{"formula": "monoclinic HfZr2TiO8", "sg": "Cm", "case": "ε_biax = +1.5% in the (010) plane, all other strains zero", "xc": "r2SCAN", "average distance from each atom to its closest neighbor [angstrom]": 2.026, "distance from titanium to the closest atom in its first coordination shell [angstrom]": 1.945, "longest Ti bond length in the first coordination shell [angstrom]": 2.024}
{"formula": "tetragonal CaFCl", "sg": "P4/nmm", "case": "at the lattice parameters of SrFCl", "xc": "PBE", "average distance from each atom to its closest neighbor [angstrom]": 2.685, "average nearest-neighbor distance at the 4-coordinate Ca site [angstrom]": 2.446}